DFT results

Cr2MnSb3 [P-3m1] | DFT-LDA (remark: doubtful: it includes the strain energy of another functional's geometry) | E_form 0.32 eV atom⁻¹
Nb1 O8 Ti3 [C2/m] | GGA-PBEsol (remark: doubtful: the average over energy may be far from the value at the Fermi level itself, and can even change the other way) | electronic DOS in a window of about ±0.4 eV centered on the Fermi energy 0.353 states/eV per atom
Al5 Cu1 [R-3c], keeping the MoAl5 lattice | r2SCAN+rVV10 | electronic DOS in a window of about ±0.4 eV centered on the Fermi energy 0.395 states/eV per atom
Co3 Cu1 [P-6m2], applied [1-100]–[0001] shear of +2.25% | GGA-PBEsol | net magnetization 1.21 μB per atom
Re2Al [I4/mmm] | GGA-PBE | electronic DOS in a window of about ±0.2 eV centered on the Fermi energy 0.451 states/eV per atom | ⟨v_F⟩ 4.867 10⁵ m/s
CuAu-ordered Ga2PAs [P-4m2] | GFN1-xTB (tight binding) | modulus of rigidity (Hill average) 33.56 GPa | Hill-averaged Young's modulus 85.45 GPa | second-order elastic constant C11 114.1 GPa | second-order elastic constant C12 29.10 GPa | second-order elastic constant C13 46.11 GPa | second-order elastic constant C33 94.49 GPa
Al2 Ru1 [I4/mmm], -1% strain applied along the [100] axis | GGA-PBE | strain energy 1.091 meV/atom | uniaxial stress (tension positive) -2.388 GPa
Co1 Fe1 O6 Sb2 [R3] | GGA-PBE | net magnetization 0.50 μB per atom